Calculated properties

Within G0W0@ωB97X-D3(BJ)//ωB97X-D3(BJ), gaseous ClF (name: chlorine monofluoride) (remark: not checked against measurements) is found to have a binding energy of occupied level 4 (counted from the highest, with levels of like energy grouped) of 26.6 eV and a binding energy of occupied level 5 (counted from the highest, with levels of like energy grouped) of 38.7 eV.